KLaSn2O6 (Amm2) by DFT (PBEsol) → calculated bandgap energy 0.8 eV
γ-Si3N4, at p = 4.5 GPa by DFT (PBEsol) → frequency of the lowest Γ-point optical mode (negative values denote imaginary frequencies) 313.1 1/cm, relative permittivity εr (electronic contribution, averaged over directions) 5.259 [expt.: Si3N4 (amorphous) at ambient pressure: electronic permittivity 4.2]
InCsCl2 (Cmcm, #63) by DFT (r2SCAN) → electron effective mass m* 0.78 m₀
Pb3CuZr5 (P63/mcm, #193), at p = 1 GPa by EAM (force field) (remark: doubtful: it relaxed to a cell whose proportions differ from the given one's by over 8%) → frequency of the lowest Γ-point optical mode (negative values denote imaginary frequencies) -51.77 1/cm
AlGa2PAs2 (Imm2, #44), (001)-plane biaxial strain: -0.5% by DFT (PBE) → calculated lowest direct bandgap 1.094 eV
MoNbN2 (P-3m1, #164), +2% [0001] uniaxial strain by DFT (PBE) → average transverse strain -0.456 %
Al4Ni3Pt (Pm, #6) by MACE-MPA-0 (machine-learned potential) → compression modulus 158 GPa
PdPtSi2 (P21/m, #11), under biaxial strain of -3% in the (010) plane, other dimensions fixed by DFT (PBEsol) → density of states within about 0.2 eV of the Fermi energy 0.204 states/eV per atom, energy difference ΔE with respect to the unstrained lattice 35.99 meV/atom, average of the two in-plane principal stresses (tension taken as positive) -14.11 GPa